Compound, System, Method, Remark, Result
"substrate-free HfO2 film 8 cation layers thick, cut parallel to the (112) plane of the tetragonal P42/nmc crystal", "indices referred to a 3.6 × 3.6 × 5.2 Å cell, 1 O adsorbed as peroxide per 36 Å² surface cell on each side", r2SCAN+rVV10, not checked against measurements, "effective coordination number in cation layer 1 (counted from the surface, mean of both faces) 5.8; effective coordination number in cation layer 2 (counted from the surface, mean of both faces) 6.7; effective coordination number in cation layer 3 (counted from the surface, mean of both faces) 7.3; effective coordination number in cation layer 4 (counted from the surface, mean of both faces) 6.4"
a free-standing (110) film of 4 cation layers cut from rutile (P42/mnm) GeO2, "2×1 cell, with 1 × (O replaced by 2 F) on each face per 36 Å² cell", r2SCAN+rVV10, not checked against measurements, "effective coordination number in cation layer 1 (counted from the surface, mean of both faces) 5.6; effective coordination number in cation layer 2 (counted from the surface, mean of both faces) 6.0"